Computed values

Compound & Space group & System & Theory & Result \\
\hline
Zr2Sn3O10 & Cmmm & - & HSE06 & calculated band-gap energy 3.90 eV \\
ordered In0.5Ga0.5Sb & Cm & - & PBEsol & average volume per atom 24.6 A^3/atom \\
Ag5PS4I2 & Amm2 & biaxial ε_∥ = -1%, (001) plane & HSE06@PBE & calculated band-gap energy 2.17 eV \\
hcp Fe & - & biaxial ε_∥ = +0.5%, (0001) plane & PET-MAD-S 1.6 (machine-learned potential) & strain energy 0.864 meV atom⁻¹; mean biaxial stress (tension positive) 2.792 GPa \\